DFT results

Q: What does HSE06 on r2SCAN+rVV10 geometries give for layered hexagonal (held flat) GaN with Gd on 4.17% of the cation sites (stress-free, one quasi-random Ga46Gd2N48 cell) (remark: not checked against measurements; 4f levels left out)?
A: The highest filled level relative to the wurtzite phase's (aligned at the anions) is 0.58 eV and the lowest empty level relative to the wurtzite phase's (aligned at the anions) is -0.05 eV.

Task: estimate the RPBE//rev-vdW-DF2 result for the reaction RuCp2* → Ru(cyclo[CCHCHCHCH])(Cp)* + H* on Ru(0001) precovered with 1.3 (Cp) per nm² (cell cross-section 1.59 nm^2) (remark: any barrier to entering the layer is left out).
Answer: energy of the transition state relative to the gas-phase reactant 1.07 eV

Q: What does PBEsol + Boltzmann transport with electron-phonon scattering give for rock-salt hafnium carbide (remark: the same calculation in r2SCAN missed its lab check)?
A: The phonon-limited resistivity at 295 K is 13.1 μΩ cm and the electron mean free path at 295 K, as ρλ over the phonon-limited resistivity is 20.6 nm.

Task: estimate the r2SCAN+rVV10 result for Hf<sub>0.5</sub>Zr<sub>0.5</sub>O<sub>2</sub>:Mg (3.12 cat%) in the monoclinic P21/c phase with compensating V_O on 1.56% of sites (in-plane lattice fixed to the polar phase's (111) plane at -1% biaxial strain, most stable orientation of this phase, one Zr<sub>16</sub>Hf<sub>15</sub>MgO<sub>63</sub> special quasirandom structure) (remark: the monoclinic phase is strongly distorted).
Answer: mean Born effective charge of Mg 2.27 e, mean Born effective charge of Hf 5.19 e, mean Born effective charge of Zr 5.27 e and mean Born effective charge of O -2.61 e

Task: estimate the r2SCAN+rVV10 result for the short-circuited Pt/BaTiO<sub>3</sub>/Pt heterostructure (tetragonal P4mm film, all layers (001)-oriented) (16 cation planes thick, ending in TiO2 below and BaO above, fcc Pt strained to fit the film, abrupt single-domain model, polarized toward the top interface) (remark: not checked against measurements).
Answer: out-of-plane electric field in the film (negative if it opposes the polarization) 2.0 MV/cm

Task: estimate the transition-state theory on r2SCAN+rVV10 result for tetrakis(tert-butoxo)hafnium adsorbed on a full inhibitor layer of acetic acid (bound by AcOH + NH2* → C2H3O2* + NH3; 4.3 per nm²) on NH<sub>2</sub>/NH-terminated amorphous Si<sub>3</sub>N<sub>4</sub> (4.3 NH<sub>2</sub>/nm², 4.3 NH/nm²) (lateral cell area 1.16 nm², under 10 Pa of gas) (remark: not checked against measurements; crowded by its periodic images; one patch of a glass that a learned potential made; the slab has a lower form; with estimated vibrations).
Answer: log10 of the equilibrium fractional coverage by the intact molecule, ignoring reactions (250 °C) -8.6

Task: estimate the PBEsol + SOC + Landauer transport result for the Σ5(210) symmetric tilt grain boundary with tilt axis [001] in fcc iridium (remark: the same calculation in r2SCAN missed its lab check).
Answer: specific resistance 0.498 fΩ m², mean electron reflection probability 49.4 % and Landauer conductance per area 0.9911 ×10¹⁵ S/m²

Q: What does hybrid DFT (HSE06) give for TiP-type zirconium monoarsenide (#194) (relaxed using the r2SCAN functional)?
A: The mean Fermi velocity is 5.56 ×10⁵ m/s.